TiVN2 [P4/mmm] was studied in SevenNet-l3i5 (machine-learned potential), where its elastic Debye temperature equals 616.1 K.